Simulation summary

HSE06 hybrid DFT predicts that Li4SO3H4 (Pm) (remark: doubtful: the cell and its end members may not have kept one structure) has an energy of mixing ΔE_mix (reference states: LiOH and LiSH, both in space group Ama2) of 37.76 meV per atom.
PBE0 predicts that Li4S3OH4 (Pm) (remark: doubtful: the cell and its end members may not have kept one structure) has an energy of mixing ΔE_mix (reference states: LiOH and LiSH, both in space group Ama2) of 23.50 meV per atom.